Crystal & Symmetry & Method & ν$_{H}$ & Polycrystalline longitudinal sound velocity [km/s] & Polycrystalline transverse sound velocity [km/s] & Debye temperature from elastic constants [K] \\
\hline
Ta7Ni & Pm-3 & PBEsol & 0.335 & 4.406 & 2.197 & 285.1 \\
CaY$_{2}$O$_{4}$ & Fd$\bar{3}$m, No. 227 & r2SCAN & 0.321 & 6.647 & 3.415 & 453.3 \\